First-principles data

tetragonal Al2GeMgN4 (space group I-42m, No. 121) | G0W0@r2SCAN (with r2SCAN's spin-orbit coupling added) | computed spin-orbit-corrected G0W0 minimum direct gap: 5.40 eV | computed offset of the smallest direct gap above the band gap in G0W0 with SOC: 0.00 eV
brownmillerite Al2Ca2O5 | G0W0@r2SCAN | computed spin-orbit-corrected G0W0 minimum direct gap: 6.40 eV | computed offset of the smallest direct gap above the band gap in G0W0 with SOC: 0.00 eV
Ba3Zr2O7 (space group I4/mmm) | G0W0@r2SCAN (with r2SCAN's spin-orbit coupling added) | computed spin-orbit-corrected G0W0 minimum direct gap: 5.40 eV | computed offset of the smallest direct gap above the band gap in G0W0 with SOC: 0.18 eV
monoclinic GeNa2O4Zn (space group Pc, No. 7) | G0W0@r2SCAN (with r2SCAN's spin-orbit coupling added) | computed spin-orbit-corrected G0W0 minimum direct gap: 5.74 eV | computed offset of the smallest direct gap above the band gap in G0W0 with SOC: 0.07 eV
rhombohedral AlGeSe (space group R-3m, No. 166) | G0W0@r2SCAN (with r2SCAN's spin-orbit coupling added) | computed spin-orbit-corrected G0W0 minimum direct gap: 1.58 eV | computed offset of the smallest direct gap above the band gap in G0W0 with SOC: 0.00 eV
CdZnSeS (space group R3m) | G0W0@r2SCAN (with r2SCAN's spin-orbit coupling added) | computed spin-orbit-corrected G0W0 minimum direct gap: 2.41 eV | computed offset of the smallest direct gap above the band gap in G0W0 with SOC: 0.00 eV
Na2GeO3 (space group P212121) | G0W0@r2SCAN (with r2SCAN's spin-orbit coupling added) | computed spin-orbit-corrected G0W0 minimum direct gap: 6.11 eV | computed offset of the smallest direct gap above the band gap in G0W0 with SOC: 0.05 eV
Ba3Lu2O6 (space group I4/mmm) | G0W0@r2SCAN (with r2SCAN's spin-orbit coupling added) | computed spin-orbit-corrected G0W0 minimum direct gap: 4.11 eV | computed offset of the smallest direct gap above the band gap in G0W0 with SOC: 0.00 eV
chalcopyrite BeP2Si | G0W0@r2SCAN | computed spin-orbit-corrected G0W0 minimum direct gap: 2.10 eV | computed offset of the smallest direct gap above the band gap in G0W0 with SOC: 0.00 eV
Na2TiGeO5 (space group P4/nmm) | G0W0@r2SCAN (with r2SCAN's spin-orbit coupling added) | computed spin-orbit-corrected G0W0 minimum direct gap: 6.56 eV | computed offset of the smallest direct gap above the band gap in G0W0 with SOC: 0.18 eV
Ca2ZnN2 (space group I4/mmm) | G0W0@r2SCAN (with r2SCAN's spin-orbit coupling added) | computed spin-orbit-corrected G0W0 minimum direct gap: 2.28 eV | computed offset of the smallest direct gap above the band gap in G0W0 with SOC: 0.40 eV
Ag4SiO4 (space group P42/n) | G0W0@r2SCAN (with r2SCAN's spin-orbit coupling added) | computed spin-orbit-corrected G0W0 minimum direct gap: 2.56 eV | computed offset of the smallest direct gap above the band gap in G0W0 with SOC: 0.55 eV
tetragonal ordered Mg0.25Cd0.75S (space group I-42m, No. 121) | G0W0@r2SCAN (with r2SCAN's spin-orbit coupling added) | computed spin-orbit-corrected G0W0 minimum direct gap: 3.06 eV | computed offset of the smallest direct gap above the band gap in G0W0 with SOC: 0.00 eV
MgIn2Te4 (space group I-4) | G0W0@r2SCAN (with r2SCAN's spin-orbit coupling added) | computed spin-orbit-corrected G0W0 minimum direct gap: 2.09 eV | computed offset of the smallest direct gap above the band gap in G0W0 with SOC: 0.00 eV
ZrO2 (space group C2/m) | G0W0@r2SCAN (with r2SCAN's spin-orbit coupling added) | computed spin-orbit-corrected G0W0 minimum direct gap: 6.99 eV | computed offset of the smallest direct gap above the band gap in G0W0 with SOC: 0.25 eV
rhombohedral B2O6SrZr (space group R-3, No. 148) | G0W0@r2SCAN (with r2SCAN's spin-orbit coupling added) | computed spin-orbit-corrected G0W0 minimum direct gap: 7.70 eV | computed offset of the smallest direct gap above the band gap in G0W0 with SOC: 0.00 eV
ZnBeTe2 (space group P-4m2) | G0W0@r2SCAN (with r2SCAN's spin-orbit coupling added) | computed spin-orbit-corrected G0W0 minimum direct gap: 2.98 eV | computed offset of the smallest direct gap above the band gap in G0W0 with SOC: 0.26 eV
orthorhombic Lu2PbS4 (space group Pnma, No. 62) | G0W0@r2SCAN (with r2SCAN's spin-orbit coupling added) | computed spin-orbit-corrected G0W0 minimum direct gap: 3.21 eV | computed offset of the smallest direct gap above the band gap in G0W0 with SOC: 0.31 eV
monoclinic BeGe2N4Zn (space group Pc, No. 7) | G0W0@r2SCAN (with r2SCAN's spin-orbit coupling added) | computed spin-orbit-corrected G0W0 minimum direct gap: 4.31 eV | computed offset of the smallest direct gap above the band gap in G0W0 with SOC: 0.00 eV
tetragonal Ga4Sb2SeSn (space group I-42m, No. 121) | G0W0@r2SCAN (with r2SCAN's spin-orbit coupling added) | computed spin-orbit-corrected G0W0 minimum direct gap: 0.49 eV | computed offset of the smallest direct gap above the band gap in G0W0 with SOC: 0.00 eV
tetragonal As4Ga2MgSn (space group I-42m, No. 121) | G0W0@r2SCAN (with r2SCAN's spin-orbit coupling added) | computed spin-orbit-corrected G0W0 minimum direct gap: 1.20 eV | computed offset of the smallest direct gap above the band gap in G0W0 with SOC: 0.00 eV
NbO(AsO4) (space group P4/n) | G0W0@r2SCAN (with r2SCAN's spin-orbit coupling added) | computed spin-orbit-corrected G0W0 minimum direct gap: 5.69 eV | computed offset of the smallest direct gap above the band gap in G0W0 with SOC: 0.21 eV
BaLa2Sc2O7 (space group P42/mnm) | G0W0@r2SCAN (with r2SCAN's spin-orbit coupling added) | computed spin-orbit-corrected G0W0 minimum direct gap: 6.12 eV | computed offset of the smallest direct gap above the band gap in G0W0 with SOC: 0.00 eV
hexagonal B2BaO7Sb2 (space group P6_3/m, No. 176) | G0W0@r2SCAN (with r2SCAN's spin-orbit coupling added) | computed spin-orbit-corrected G0W0 minimum direct gap: 4.59 eV | computed offset of the smallest direct gap above the band gap in G0W0 with SOC: 0.02 eV